First-principles data

* Cd2Te3Zn (space group P3m1, No. 156), neutral Te vacancy (next to 4 Cd), 24-atom cell: PBEsol calculated largest gap near EF 0.839 eV, calculated ε(lowest unoccupied) − ε(highest occupied) 0.839 eV
* Ge3N8Si3 (space group R-3m, No. 166): PBE+D3(BJ) calculated largest gap near EF 2.651 eV, calculated ε(lowest unoccupied) − ε(highest occupied) 2.651 eV
* Li16Nb2N8O (space group R-3), neutral N interstitial, 27-atom cell: PBEsol calculated largest gap near EF 1.134 eV, calculated ε(lowest unoccupied) − ε(highest occupied) 0.657 eV
* AlCu2InO4 (space group R-3m, No. 166), neutral In vacancy, 32-atom cell: LDA+U calculated largest gap near EF 1.010 eV, calculated ε(lowest unoccupied) − ε(highest occupied) 0.000 eV
* Mg2N4SiSn (space group I-4, No. 82): HSE06 calculated largest gap near EF 3.429 eV, calculated ε(lowest unoccupied) − ε(highest occupied) 3.429 eV
* Hf2ZrTiO8 (space group P-42m), neutral Zr-on-Hf antisite, 24-atom cell: PBEsol calculated largest gap near EF 3.397 eV, calculated ε(lowest unoccupied) − ε(highest occupied) 3.397 eV
* C (space group Fd-3m): r2SCAN calculated largest gap near EF 4.367 eV, calculated ε(lowest unoccupied) − ε(highest occupied) 4.367 eV; vs experiment: band gap 5.3 eV (diamond, 0 K)
* cubic perovskite F3MgRb, neutral F vacancy, 35-atom cell: HSE06@PBE calculated largest gap near EF 6.612 eV, calculated ε(lowest unoccupied) − ε(highest occupied) 1.523 eV, net spin magnetisation per cell 1 μB, maximum local spin moment 0.039 μB